[PBE] ordered Hf0.5Zr0.5N (space group P-6m2): length of lattice vector a = 3.170 angstrom, c-axis lattice parameter = 16.42 angstrom
[PBE+D3(BJ)] OSn (space group Pmn21), N_O, 1 out of 16 (remark: doubtful): net magnetic moment of the simulation cell (spin only) = 0.380 μB, maximum site-projected spin moment = 0.076 μB